First-principles data

G0W0 from HSE06 predicts that chalcopyrite CdSiAs2 (start: HSE06) has a lowest direct QP gap from one-shot GW starting from HSE06 of 1.66 eV and a minimum direct gap minus fundamental gap (G0W0 on HSE06) of 0.00 eV. In experiments on it, the band gap is 1.55 eV (chalcopyrite).
G0W0 from HSE06 gives Au2InGaO4 (space group P-3m1) (start: HSE06) a lowest direct QP gap from one-shot GW starting from HSE06 of 3.32 eV and a minimum direct gap minus fundamental gap (G0W0 on HSE06) of 1.79 eV.